Calculations on Si dangling bond with two Si and one O back bonds near the Si(001)/HfSiO₄ interface (0.7 Å into the Si from interface 1, the upper (001) face of Si against HfSiO4, total charge 0, reaction: Si-H + H′2 → Si-H′ + HH′) with r2SCAN (remark: one path at one site in one model; the products have a lower arrangement; the same calculation in HSE06 missed its lab check) yield a final-state energy minus the summed energies of the separate neutral passivated site and gas-phase H₂ molecule of 0.37 eV.